compound & space group & system & functional & near-Fermi-level density of states (DOS, window half-width ≈ 0.4 eV) [states/eV per atom] \\
\hline
tetragonal AgO & No. 131 & substitutional N impurity at the O site, N doping level: 25% & DFT (PBEsol) & 0.414 \\
RuCuAl4 & R-3m & Zn substituting for Cu, 25% Zn & DFT (PBE) & 0.403 \\
monoclinic Si3CGe2 & No. 8 & - & DFT (PBEsol) & 0.101 \\
TaSiC2 & R3m & neutral C-on-Si antisite, 28-atom cell & optB88-vdW & 0.362 \\